Simulation summary

| Crystal | Space group | Case | Method | Remark | Result |
|---|---|---|---|---|---|
| La8RhGe5 | I-4 | - | BLYP | - | DOS within ~0.4 eV of E_F 0.637 states/eV per atom |
| Ca8As5S | I-4 | tin-for-arsenic substitution (Sn_As) (site 2 of 2), 1 in 10 | r²SCAN | - | a-axis length 8.885 Å; lattice constant c 9.142 Å; relative variation of the volume per atom 3.061 % |
| Fr2NiCl6 | Fm-3m | (110) surface, 14.5 Å film | r²SCAN | - | ionisation energy 6.93 eV |
| Ag7Al | I4/mmm | (100) slab, 4.0 Å film | r²SCAN | - | E_vac − E_F 4.35 eV |
| ScAgSe2 | P212121 | (100) surface, 7.9 Å film | r²SCAN | - | EA 3.97 eV |
| CoPt3 | Pmmm | (110) surface, 6.6 Å film | r²SCAN | - | net spin moment 0.87 Bohr magnetons per atom |
| monoclinic ZnWO4 | - | ruthenium-for-tungsten substitution (Ru_W), 1 in 4 | PBEsol+DMFT | - | maximum long-time d-shell magnetic moment in the paramagnetic phase 1.473 μB; largest instantaneous d-shell magnetic moment 2.074 μB |
| SnZnSSe | - | Br substituting for Se in a sheet, 25% Br | GGA-PBEsol | doubtful | E_vac − E_F 4.82 eV |
| Cu2HgI4 | P-42m | neutral hydrogen interstitial (H_i), 28-atom cell, from the pure elements | MACE-MPA-0 (machine-learned potential) | - | E_form 0.64 eV |
| AsP | C2/m | 2D slab, 2 layers | rVV10 | - | EA 4.39 eV |
| Mg2CuNiGe2 | - | (010) surface slab, about 12 Å thick ({001} on the underlying tetragonal axes) | HSEsol | - | E_vac − E_F 3.79 eV |
| VCoPtPd | I-4m2 | neutral cobalt monovacancy (v_Co), 32-atom cell, from the pure elements | r²SCAN | doubtful | E_form 1.42 eV |
| MgVGe | P4/nmm | (100) slab, 9.5 Å film | r²SCAN | - | DOS within ~0.2 eV of E_F 0.628 states/eV per atom |
| ZrNi4In | F-43m | Al substituting for In, 1 in 4 | mBEEF | doubtful: it includes the strain energy of another functional's geometry | substitution energy -0.67 eV |
| Mn3Fe3Co2Ni4 | P4mm | Pt substituting for Co (next to 4 Co, 4 Fe and 4 Mn), 12.5% Pt | GGA-PBEsol | - | DOS within ~0.4 eV of E_F 1.200 states/eV per atom; spin polarization P close to the Fermi level 10.35 %; total spin moment m_s of the cell 48.05 μB; largest atomic spin magnetic moment 2.526 μB |
| AgHg2InS4 | Cm | (010) slab, 8.2 Å film | HSEsol | - | EA 4.16 eV |